DFT results

Calculations on AuCd-type MoPt with PBEsol+DMFT yield a calculated energy band gap of 0.0 eV.
With r2SCAN+D3(BJ), we obtain for Sc2Se2O6ClF (space group Pm, no. 6) an average high-frequency dielectric constant of 3.201 and a mean long-wavelength refractive index of 1.789.
With r2SCAN+D3(BJ), we obtain for NaLiCuPS4 (space group I-4) (+1.6% biaxial strain in the (001) plane, other dimensions held) a lowest ω_opt(Γ) (< 0 if imaginary) of 75.56 cm⁻¹, an average high-frequency dielectric constant of 5.082, a mean long-wavelength refractive index of 2.254 and an extraordinary minus ordinary refractive index of -0.015.
Calculations on Li2HgSiS3Te (space group Cm, no. 8) with r²SCAN yield an average electron effective mass of 0.23 m_0.
Calculations on Mg4ZnSe5 (space group R3m, no. 160) (under uniaxial strain of +3% in the [1-100] direction, other dimensions fixed) with GGA-PBEsol (remark: without LO-TO splitting) yield an ω_max(Γ) of 317 cm⁻¹.
With GGA-PBEsol, we obtain for Cd3Zn2Te5 (space group I-4m2, no. 119) a bulk elastic modulus of 44 GPa.
With GGA-PBEsol, we obtain for Sc4InGaC2 (space group P-6m2) a lowest ω_opt(Γ) (< 0 if imaginary) of 59.31 cm⁻¹.
With GGA-PBEsol, we obtain for Sr2PtO4 (space group Cmmm, no. 65) a formation energy per atom of -1.9 eV per atom.
With HSE, we obtain for HfZr2RuN4 (space group P-6m2, no. 187) (at the lattice parameters of HfZr2TiN4) a near-Fermi-level density of states (DOS, window half-width ≈ 0.2 eV) of 0.315 states/eV per atom.
With r²SCAN, we obtain for Ga2SeTe2 (space group Imm2) a distance from Te to its farthest first-shell neighbor of 2.672 angstrom.
Calculations on CaAu2Ga3 (space group P6/mmm, no. 191) with BLYP yield a formation energy per atom of -0.4 eV per atom.
With BLYP, we obtain for Rb2MgSiS4 (space group I-42m) a volume per atom of 28 Å^3/atom.
Calculations on TiRhGe (space group P-62m) with HSE (remark: doubtful: it includes the strain energy of another functional's geometry) yield a formation energy per atom of -0.9 eV per atom.
With r2SCAN+D3(BJ), we obtain for ZnN2F2 (space group C2/m, no. 12) (at p = 0.5 GPa) a volume per atom of 13 Å^3/atom.
With GGA-PBEsol, we obtain for Ba3CaTe4 (space group Cmmm, no. 65) (biaxially strained by -1% in the (001) plane) an E_strained − E_unstrained of 1.568 meV/atom and an average in-plane stress (tensile positive) of -0.651 GPa.
Calculations on TiMo2Si2C5 (space group R3m) with GGA-PBEsol yield an elastic constant C33 of 398.6 GPa, an elastic constant C44 of 40.93 GPa, a Poisson's ratio (Voigt–Reuss–Hill average) of 0.355, an aggregate compressional wave velocity VP of 7.786 km s⁻¹, a transverse wave speed cT in a polycrystalline solid of 3.688 km s⁻¹ and a Debye temperature ΘD from the average sound velocity of 545.0 K.